crystal & symmetry & system & method & remark & result \\
\hline
am-Ga2O3 & - & Ga atom (bonded to 4 O at 1.78 to 1.91 Å), pristine structure from quench run 5 & LAK on r²SCAN geometries & such values missed their lab check; a learned potential made the glass; the sign means little, as η is near 1 & ⁷¹Ga quadrupolar coupling constant C_Q 20.6 MHz \\
amorphous oxide with a metal composition of In:Ga:Zn = 1:3:6 & - & O atom (bonded to 1 In, 1 Ga and 2 Zn; 3.78 Å from the defect) at interstitial H (charge -1; as a hydroxyl; nearest metals Zn at 2.6 Å, Zn at 2.6 Å, Zn at 2.6 Å, Ga at 2.6 Å and Zn at 2.8 Å) & HSE06 on r²SCAN geometries & such values missed their lab check; a learned potential made the glass; it may ionize in a larger cell; metals trap two of the electrons, and in HSE06 such forms are almost never as stable as charge +1; includes a lasting rearrangement of the glass & ¹⁷O C_Q 1.76 MHz \\
magnesium oxide & Fm-3m, no. 225 & B-Ti pair (B_Mg–Ti_Mg), charge -1, spin 1, about Cs symmetry, nucleus: Mg with 6 O at 1.96 to 2.14 Å, 6.64 Å from the atom with the most spin & HSE & the isotropic part lacks core polarization & isotropic hyperfine constant a(²⁵Mg) -1.30 MHz; b(²⁵Mg) = (A∥ − a)/2 -0.10 MHz \\
near-interface Ga vacancy in a pseudomorphic Al0.5Ga0.5N/GaN(0001) heterostructure & - & 4.2 Å into the GaN from interface 2, the N face, (000-1), of GaN against Al0.5Ga0.5N, at a site bonded to 4 N, Fermi level at the VBM of GaN, against α-Ga & HSE & one site in one model; a broken-symmetry spin state; a hybrid's energy for a metal is a doubtful reference; not checked against measurements & defect formation energy in charge state +1 7.14 eV \\